Calculations on F at the O position in GaInO4Zn (space group P2/m) (Ga and Zn ordered in rows, charge +1, on the O site with 1 Zn at 1.98 Å and 3 In at 2.15 to 2.17 Å, atom: In with 5 O at 2.12 to 2.21 Å and 1 F at 2.31 Å, 2.3 Å from the defect) with r2SCAN ΔSCF (remark: such values missed their lab check, which had only other elements) yield an In 3d BE shift referenced to the same crystallographic site in the pristine host of 0.63 eV, a ΔEB(In 3d) relative to the perfect-crystal In site average of 0.61 eV, an initial-state term of ΔEB(In 3d) (defective minus perfect crystal, same site) of 0.61 eV and a core-hole screening component of the indium 3d XPS chemical shift vs. the same crystallographic site in the defect-free crystal of 0.02 eV.